crystal, case, functional, remark, result
"thermal ALD of Ir on Ir(111) from Ir(acac)(CO)2, then Zn(C2H5)2", "doses: 10 Pa for 2 s then 100 Pa for 10 s, with 5 s purges, acac: acetylacetonate", a mean-field microkinetic model on optB88-vdW//rev-vdW-DF2 (worse than guessing on published processes), "this model missed its lab check; the model has no sink for the precursor's carbon, so any that stays limits growth; self-limited growth, with solid C favoured", net Ir growth per cycle (300 °C) 1.7 atoms/nm²
"thermal IrSi ALD on IrSi(011) (Si termination, b < a < c) with IrCl(CO)3 precursor followed by SiH4 co-reactant", "doses: 10 Pa for 2 s then 100 Pa for 10 s, with 5 s purges", a mean-field microkinetic model on r²SCAN+rVV10//rev-vdW-DF2 (worse than guessing on published processes), "this model missed its lab check; growth from the precursor alone may be false; the model has no sink for the precursor's carbon, so any that stays limits growth; some by-products' volatility is assumed; no growth of IrSi, with solid C favoured; that may be false, as this functional puts deposition too far uphill", net Ir growth per cycle (100 °C) 0.00 atoms/nm²; net Si growth per cycle (100 °C) 0.00 atoms/nm²